Task: estimate the SevenNet-0 (machine-learned potential) result for Mg3ZnSO3 in Amm2, orthorhombic (remark: doubtful: the cell and its end members may not have kept one structure).
Answer: mixing enthalpy with respect to Cmmm Mg3ZnO4 and Cmmm Mg3ZnS4 198.0 meV per atom